DFT results

Calculations on an O atom (neighbours Ga at 1.90 Å (which has 4 O), Zn at 1.97 Å (4 O), Zn at 2.02 Å (4 O), Zn at 2.09 Å (4 O); 1.88 Å from the defect) at an O vacancy (charge +2; the missing O was bonded to 1 Ga and 2 Zn; nearest metals Zn at 1.8 Å, Ga at 2.4 Å, Zn at 2.5 Å, Zn at 2.7 Å and Ga at 2.8 Å) in a-In–Ga–Zn–O with cation ratio In:Ga:Zn = 1:3:6 with LAK ΔSCF on r2SCAN geometries (remark: not checked against measurements; a learned potential made the glass; includes a lasting rearrangement of the glass; without the cell's charged background, about 0.2 eV higher per unit of positive charge) yield an O 1s core-level shift (CLS) from the mean O binding energy in the pristine film of 1.06 eV.

Calculations on an O atom (bonded to 3 Hf at 2.02 to 2.13 Å; 1.8 Å from the defect's centre; 3.3 Å into the amorphous HfO2 from the interface) at an O vacancy (charge +2; 4.2 Å into the amorphous HfO2 from the interface) in a stack of amorphous HfO2 on monolayer MoS2 with HSE06 ΔSCF on HSE06+D3(BJ) geometries (remark: atoms' shifts narrowly missed their lab check; one small model of the interface) yield a change in the same atom's O 1s binding energy on introducing the defect of 1.15 eV.

With r2SCAN ΔSCF, we obtain for an O atom (of a hydroxyl; neighbours In at 2.14 Å (which has 6 O), In at 2.16 Å (5 O); H at 0.991 Å; 0.99 Å from the defect) at interstitial H (charge -1; as a hydroxyl; nearest metals Ga at 2.4 Å, In at 2.4 Å, In at 2.5 Å, In at 2.7 Å and In at 3.5 Å) in non-crystalline In-Ga oxide of metal composition In:Ga = 3:1 (remark: a learned potential made the glass; metals trap two of the electrons, and in HSE06 such forms are almost never as stable as charge +1; includes a lasting rearrangement of the glass; without the cell's charged background, about 0.2 eV higher per unit of positive charge) an O 1s core-level shift (CLS) from the mean O binding energy in the pristine film of 1.09 eV.

With r2SCAN ΔSCF, we obtain for a defect pair of Ga-site Ca and a vacancy on the O sublattice in monoclinic gallium sesquioxide (charge +1, on the Ga site with 4 O at 1.84 to 1.87 Å, the O site with 3 Ga at 1.84 to 1.94 Å and the Ga site with 6 O at 1.94 to 2.07 Å, atom: O with 2 Ga at 1.80 to 1.89 Å and 1 Ca at 2.17 Å, 2.2 Å from the defect) (remark: such values missed their lab check) an O 1s core-level shift relative to the same site in the perfect crystal of -0.49 eV, a ΔEB(O 1s) relative to the perfect-crystal O site average of -0.72 eV, an initial-state component of the oxygen 1s XPS chemical shift, referenced to the same crystallographic site in the defect-free host of -0.59 eV and a screening contribution to the O 1s binding-energy shift with respect to the corresponding site in the pristine crystal of 0.10 eV.

Calculations on an O atom (of a hydroxyl; neighbours Ga at 1.90 Å (which has 4 O), Ga at 1.95 Å (5 O); H at 0.967 Å; 0.97 Å from the defect) at interstitial H (charge +1; as a hydroxyl; nearest metals Ga at 2.4 Å, Ga at 2.5 Å, Zn at 2.9 Å, In at 3.1 Å and Ga at 3.2 Å) in a-In–Ga–Zn–O with cation ratio In:Ga:Zn = 1:2:1 with r2SCAN ΔSCF (remark: a learned potential made the glass; without the cell's charged background, about 0.2 eV higher per unit of positive charge) yield an O 1s core-level shift (CLS) from the mean O binding energy in the pristine film of 2.20 eV.

Calculations on a surface O atom (bonded to 3 La, and to Zr of the adsorbate; 0.1 Å below the adsorbate-free surface's top heavy atom) beside the adsorbed product of the step O-H* + O-Zr(C5H5)(NMe2)2* → (O)2Zr(C5H5)(NMe2)* + HNMe2 (earlier: ZrCp(NMe2)3 binds at O-H and loses NMe2 as HNMe2) on (0001) face of hexagonal-phase La₂O₃ after hydroxylation, with OH at an areal density of 10.0 nm⁻² (0.83 nm⁻² coverage) with PBEsol ΔSCF on r2SCAN+rVV10 geometries (remark: its lab check passed, but had no case like this; one of several forms of this termination; the surface is metastable, as it has a lower form; the substrate's O line converged slowly; the product may have lower forms; a little less sure, as it converged slowly) yield a ΔEB(O 1s) relative to the substrate line of 0.48 eV.

With r2SCAN ΔSCF on HSE06 geometries, we obtain for an O atom (bonded to 3 Al at 1.72 to 1.88 Å; 1.8 Å from the defect's centre; 3.2 Å into the amorphous Al2O3 from the interface) at an O vacancy (charge +2; 2.0 Å into the amorphous Al2O3 from the interface) in a stack of ZrO₂ on Al₂O₃ (both amorphous) (remark: atoms' shifts narrowly missed their lab check; one small model of the interface; includes a wider rearrangement of the stack; includes this model's interface dipole) an O 1s CLS vs. mean BE inside defect-free a-ZrO₂ of 1.56 eV.

Calculations on an O atom (neighbours Ga at 1.91 Å (which has 4 O), Ga at 1.98 Å (4 O), In at 2.19 Å (5 O), In at 2.26 Å (6 O); 2.0 Å from the defect) at an O vacancy (charge +2; the missing O was bonded to 1 In and 2 Ga; nearest metals Ga at 1.8 Å, In at 2.4 Å, Ga at 2.7 Å, Ga at 3.2 Å and In at 3.6 Å) in a-In–Ga–Zn–O with cation ratio In:Ga:Zn = 1:1:2 with r2SCAN ΔSCF (remark: not checked against measurements; a learned potential made the glass; without the cell's charged background, about 0.2 eV higher per unit of positive charge) yield an O 1s core-level shift (CLS) from the mean O binding energy in the pristine film of 0.98 eV.

With HSE06 ΔSCF on r2SCAN geometries, we obtain for an O atom (of a hydroxyl; neighbours Ga at 1.94 Å (which has 5 O), Zn at 2.04 Å (6 O); H at 0.981 Å; 0.98 Å from the defect) at interstitial H (charge -1; as a hydroxyl; nearest metals Ga at 2.4 Å, Zn at 2.6 Å, In at 2.8 Å, Ga at 3.0 Å and Ga at 3.1 Å) in amorphous In-Ga-Zn oxide (In:Ga:Zn = 2:3:1) (remark: a learned potential made the glass; metals trap two of the electrons, and in HSE06 such forms are almost never as stable as charge +1; includes a lasting rearrangement of the glass; without the cell's charged background, about 0.2 eV higher per unit of positive charge) an O 1s core-level shift (CLS) from the mean O binding energy in the pristine film of 0.65 eV.

With RPBE ΔSCF on r2SCAN+rVV10 geometries, we obtain for an O atom (bonded to 3 Cu of the surface) of the adsorbed product of the step MoO2Cl2 → MoOCl2* + O* on bare Cu(111) surface (1.14 nm⁻² coverage) (remark: not checked against measurements; not fully relaxed in its magnetic state; the product may have lower forms) an O 1s binding energy shift relative to O bonded to Mo in gas-phase MoO₂Cl₂ (work function of the adsorbate-free surface added) of -4.80 eV.

With PBEsol ΔSCF on r2SCAN+rVV10 geometries, we obtain for an O atom (bonded to W, and to Rh of the surface) of intact adsorbed WOCl4 on bare Rh(111) (coverage 1.01 per nm²) (remark: not checked against measurements; partly dissociated, with a bond stretched by over 18%; at best metastable, as a reacted form is lower) an O 1s binding energy shift relative to O bonded to W in gas-phase WOCl₄ (work function of the adsorbate-free surface added) of -2.87 eV.

Calculations on an O atom (bonded to 2 Si at 1.61 Å with an angle of 128°; 2.3 Å from the defect's centre; 0.1 Å into the amorphous SiO2 from the interface) at a regular Si-Si bond with added Cl (charge 0; spin moment 1 μB; 1.0 Å into the Si from the interface) in a stack of SiO₂/Si(001) (model 2) with r2SCAN ΔSCF on HSE06 geometries (remark: atoms' shifts narrowly missed their lab check; one small model of the interface; the mean of any spin-split line; the named bond stays whole, and another breaks) yield an O 1s CLS vs. mean BE inside defect-free a-SiO₂ of -0.66 eV.

With r2SCAN ΔSCF, we obtain for an O atom (neighbours Zn at 1.99 Å (which has 4 O), Zn at 2.00 Å (4 O), In at 2.33 Å (6 O), In at 2.42 Å (6 O), In at 2.58 Å (6 O); 2.69 Å from the defect) at an O vacancy holding one H (charge -1; as H on metal; the missing O was bonded to 1 In and 3 Zn; nearest metals Zn at 2.0 Å, Zn at 2.2 Å, In at 2.2 Å, Zn at 2.4 Å and Zn at 3.2 Å) in a-In–Ga–Zn–O with cation ratio In:Ga:Zn = 2:1:3 (remark: not checked against measurements; a learned potential made the glass; it may ionize in a larger cell; metals trap two of the electrons, and in HSE06 such forms are almost never as stable as charge +1; without the cell's charged background, about 0.2 eV higher per unit of positive charge) an O 1s core-level shift (CLS) from the mean O binding energy in the pristine film of -0.35 eV.

Calculations on a random atom in amorphous InGaZnO₄ cooled from the melt at 3 K/ps (defectless) with LAK ΔSCF on r2SCAN geometries (remark: not checked against measurements; a learned potential made the glass) yield an O 1s XPS binding energy shift from the oxygen average of the defect-free film, mean of the 7 sites coordinated to 1 In and 2 Ga of 0.19 eV, an average O 1s binding energy shift of the 8 O atoms coordinated by 1 In, 1 Ga and 1 Zn, with respect to the O average in the defect-free film of -0.15 eV, an O 1s XPS binding energy shift from the oxygen average of the defect-free film, mean of the 3 sites coordinated to 1 In and 3 Zn of -0.11 eV, a ΔEB(Zn 2p) relative to the Zn average in the defect-free film (mean of 16 sites) of 0.02 eV and a Zn 2p BE shift vs. the defect-free film's Zn mean (lowest of 16 sites) of -0.61 eV.

With HSE06 ΔSCF on r2SCAN+rVV10 geometries, we obtain for an O atom (in CH3O3S; bonded to S; accepting 2 H bonds from O) of the adsorbed product of the step OH* + MeSO3H → O3SMe* + H2O on low-cristobalite SiO₂ (101) facet terminated by single silanols at 4.9/nm² (0.61 nm⁻² coverage) (remark: not checked against measurements; the product may have lower forms) a ΔBE(O 1s) relative to gas-phase MeSO3H (O bonded to S) of -0.06 eV.

Calculations on a defect pair of Al-site Ca and interstitial H in corundum (aluminum(III) oxide) (charge 0, atom: O with 3 Al at 1.79 to 1.91 Å and 1 Ca at 2.07 Å, 2.1 Å from the defect) with HSE06 ΔSCF on r2SCAN geometries (remark: such values missed their lab check) yield an O 1s core-level shift relative to the perfect crystal of -0.73 eV.

With HSE06 ΔSCF on r2SCAN geometries, we obtain for an O atom (of a hydroxyl; neighbours Zn at 1.96 Å (which has 4 O), Zn at 2.01 Å (4 O), In at 2.28 Å (6 O); H at 0.981 Å; 0.98 Å from the defect) at interstitial H (charge +1; as a hydroxyl; nearest metals Zn at 2.5 Å, Zn at 2.5 Å, Ga at 2.5 Å, In at 2.7 Å and In at 3.2 Å) in a-In–Ga–Zn–O with cation ratio In:Ga:Zn = 2:1:2 (remark: a learned potential made the glass; without the cell's charged background, about 0.2 eV higher per unit of positive charge) an O 1s core-level shift (CLS) from the mean O binding energy in the pristine film of 1.92 eV.

With LAK ΔSCF on r2SCAN geometries, we obtain for an O atom (neighbours Zn at 1.97 Å (which has 4 O), In at 2.04 Å (4 O), In at 2.10 Å (6 O); 2.36 Å from the defect) at interstitial H (charge -1; as H on metal; nearest metals Zn at 1.6 Å, Zn at 1.7 Å, Zn at 2.0 Å, Zn at 2.6 Å and Zn at 3.4 Å) in non-crystalline In-Zn oxide of metal composition In:Zn = 1:3 (remark: not checked against measurements; a learned potential made the glass; usually not the lowest form at this charge; without the cell's charged background, about 0.2 eV higher per unit of positive charge) an O 1s core-level shift (CLS) from the mean O binding energy in the pristine film of -0.49 eV.

Calculations on an O atom (of a hydroxyl; neighbours Ga at 1.85 Å (which has 4 O), In at 2.25 Å (4 O); H at 0.973 Å; 0.97 Å from the defect) at interstitial H (charge -1; as a hydroxyl; nearest metals Ga at 2.5 Å, Ga at 2.6 Å, In at 2.7 Å, In at 3.2 Å and Ga at 3.2 Å) in amorphous In-Ga oxide (In:Ga = 1:2) with r2SCAN ΔSCF (remark: a learned potential made the glass; metals trap two of the electrons, and in HSE06 such forms are almost never as stable as charge +1; without the cell's charged background, about 0.2 eV higher per unit of positive charge) yield an O 1s core-level shift (CLS) from the mean O binding energy in the pristine film of 0.94 eV.

With HSE06 ΔSCF, we obtain for an O atom (bonded to 2 Si at 1.62 to 1.65 Å with an angle of 135°; 3.3 Å from the defect's centre; 1.1 Å into the amorphous SiO2 from the interface) at a Si vacancy (charge 0; 2.0 Å into the Si0.75Ge0.25 from the interface) in a stack of SiO₂/strained-Si₀.₇₅Ge₀.₂₅(001) (in-plane lattice constant of Si) (remark: atoms' shifts narrowly missed their lab check; one small model of the interface; the alloy is an ordered stand-in; atoms move off their sites) a change in the same atom's O 1s binding energy on introducing the defect of 0.41 eV.

Calculations on an O atom (bonded to 4 Hf at 2.11 to 2.33 Å; 6.0 Å into the amorphous HfO2 from the interface) in a stack of HfO₂ on InGa₃Zn₂O₈ (both amorphous) with r2SCAN ΔSCF on HSE06 geometries (remark: atoms' shifts narrowly missed their lab check; one small model of the interface) yield a ΔBE(O 1s) vs. the amorphous HfO₂ interior mean of -0.27 eV.

With r2SCAN ΔSCF on HSE06 geometries, we obtain for an O atom (bonded to 3 Al at 1.76 to 1.84 Å; 2.4 Å from the defect's centre; 1.0 Å into the amorphous Al2O3 from the interface) at an O vacancy (charge 0; 1.9 Å into the amorphous Al2O3 from the interface) in a stack of amorphous Al₂O₃ on the (2̄01) surface of β-Ga₂O₃ (remark: atoms' shifts narrowly missed their lab check; one small model of the interface; the glass has partly ordered) a change in the same atom's O 1s binding energy on introducing the defect of -0.08 eV.

With r2SCAN ΔSCF on r2SCAN+rVV10 geometries, we obtain for an O atom (in C12H10Co2O6; bonded to C, and to Zr of the surface; O-C 1.24 Å, O-surface Zr 2.22 Å) of reacted dicobalt hexacarbonyl tert-butylacetylene (rearranged) on bare monoclinic ZrO2(-111) (coverage 0.75 per nm²) (remark: not checked against measurements; other products may be lower) a core-level O 1s binding-energy shift (relative to O bonded to C in gaseous CCTBA) of -2.64 eV, an initial-state part of the O 1s shift (relative to O bonded to C in gaseous CCTBA) of -1.21 eV and a final-state (screening) part of the O 1s shift (relative to O bonded to C in gaseous CCTBA) of -1.43 eV.

Calculations on a defect pair of Hf-site Mg and Hf-site Sc in hafnium zirconate (HfZrO₄) in Pc (polar orthorhombic phase, Hf and Zr in alternate (001) planes, charge -1, atom: O with 1 O at 1.50 Å, 1 Sc at 2.17 Å, 1 Mg at 2.29 Å and 2 Zr at 2.31 to 2.85 Å, 2.2 Å from the defect) with PBEsol ΔSCF on r2SCAN geometries (remark: such values missed their lab check) yield an O 1s core-level shift relative to the same site in the perfect crystal of 2.01 eV and a ΔEB(O 1s) relative to the perfect-crystal O site average of 1.78 eV.

Calculations on C on O's site next to Mo on In's site in bixbyite In2O3 in Ia-3 (charge +3, on the In site with 6 O at 2.18 Å, atom: O with 1 C at 1.34 Å and 2 In at 2.19 to 2.45 Å, 1.3 Å from the defect) with PBEsol ΔSCF on r2SCAN geometries (remark: such values missed their lab check; less sure, as charge may have moved towards the hole) yield an O 1s core-level shift relative to the perfect crystal of 3.15 eV.

Calculations on an O atom (neighbours Ga at 1.87 Å (which has 4 O), Ga at 1.92 Å (5 O), In at 2.10 Å (6 O); 2.48 Å from the defect) at an O vacancy (charge +2; the missing O was bonded to 1 In and 2 Ga; nearest metals Ga at 2.1 Å, In at 2.2 Å, Ga at 2.6 Å, Ga at 2.8 Å and In at 3.6 Å) in non-crystalline In-Ga oxide of metal composition In:Ga = 2:1 with r2SCAN ΔSCF (remark: not checked against measurements; a learned potential made the glass; includes a lasting rearrangement of the glass; without the cell's charged background, about 0.2 eV higher per unit of positive charge) yield an O 1s core-level shift (CLS) from the mean O binding energy in the pristine film of 0.47 eV.

Calculations on an O atom (neighbours Ga at 1.83 Å (which has 4 O), Ga at 1.88 Å (4 O), Zn at 1.97 Å (5 O)) in non-crystalline Ga-Zn oxide of metal composition Ga:Zn = 1:1 (pristine, quenched model 7) with HSE06 ΔSCF on r2SCAN geometries (remark: not checked against measurements; a learned potential made the glass) yield an O 1s core-level shift (CLS) from the mean O binding energy in the pristine film of 0.32 eV.

Calculations on an O atom (neighbours In at 2.04 Å (which has 5 O), In at 2.05 Å (5 O), In at 2.22 Å (5 O); 2.55 Å from the defect) at an O vacancy holding one H (charge -1; as H on metal; the missing O was bonded to 3 In and 1 Ga; nearest metals In at 1.6 Å, Ga at 1.7 Å, In at 2.4 Å, In at 2.4 Å and Ga at 3.6 Å) in non-crystalline In-Ga oxide of metal composition In:Ga = 1:1 with LAK ΔSCF on r2SCAN geometries (remark: not checked against measurements; a learned potential made the glass; metals trap two of the electrons, and in HSE06 such forms are almost never as stable as charge +1; without the cell's charged background, about 0.2 eV higher per unit of positive charge) yield an O 1s core-level shift (CLS) from the mean O binding energy in the pristine film of -0.71 eV.

Calculations on an O atom (bonded to C, and to Hf of the surface) of intact adsorbed acetic acid on fluorinated (001)-oriented m-HfO₂ slab with 7.6 bridge-bonded F atoms per nm² (0.95 nm⁻² coverage) with r2SCAN ΔSCF on r2SCAN+rVV10 geometries (remark: not checked against measurements; one of several forms of this termination; the surface is metastable, as it has a lower form) yield an O 1s core-electron binding energy shift (ΔCEBE) relative to O bound to C in an isolated AcOH molecule of 0.22 eV, an O 1s CLS in the initial-state approximation, relative to O bonded to C in isolated AcOH molecules of 1.77 eV and a final-state term of ΔBE(O 1s) vs. gas-phase AcOH (reference O bonded to C) of -1.55 eV.

Calculations on an O atom (bonded to 1 Si at 1.64 Å and 1 Ta at 1.91 Å with an angle of 134°; 2.5 Å from the defect's centre; 2.0 Å into the amorphous SiO2 from the electrode's outer plane) at an O vacancy (3.9 Å into the amorphous SiO2 from the electrode's outer plane) in a stack of a-SiO₂ between two TaN(001) contacts (4.0 extra O/nm²) with LAK ΔSCF on r2SCAN geometries (remark: atoms' shifts narrowly missed their lab check; one small model of the interface) yield a change in the same atom's O 1s binding energy on introducing the defect of 0.13 eV.

With PBEsol ΔSCF on HSE06 geometries, we obtain for an O atom (bonded to 3 Al at 1.73 to 1.87 Å; 4.8 Å from the defect's centre; 4.2 Å into the amorphous Al2O3 from the interface) at an O vacancy (charge 0; 3.1 Å into the amorphous Al2O3 from the interface) in a stack of HfO₂ on Al₂O₃ (both amorphous) (remark: atoms' shifts narrowly missed their lab check; one small model of the interface) an O 1s CLS vs. mean BE inside defect-free a-Al₂O₃ of 0.13 eV, an O 1s initial-state shift with respect to the average binding energy in the interior of the amorphous Al₂O₃ without the defect of -0.10 eV and a screening contribution to the O 1s binding-energy shift with respect to the average inside the a-Al₂O₃ without the defect of 0.23 eV.

With PBEsol ΔSCF on r2SCAN+rVV10 geometries, we obtain for an O atom (bonded to C and Si; O-C 1.47 Å, O-Si 1.66 Å) of intact adsorbed Si(OEt)4 on bare Al(111) (coverage 0.91 per nm²) (remark: not checked against measurements; the hole is probably overscreened in this small cell) a core-level O 1s binding-energy shift (relative to O bonded to C and Si in gaseous Si(OEt)4, after adding the adsorbate-free surface's work function) of 0.01 eV.